aqueous [GaCl2(H2O)4]⁺, octahedral, singlet | B3LYP-D4/C-PCM with no outer waters | Ga–Cl bond distance 2.271 Å | Ga–OH2 bond length 2.074 Å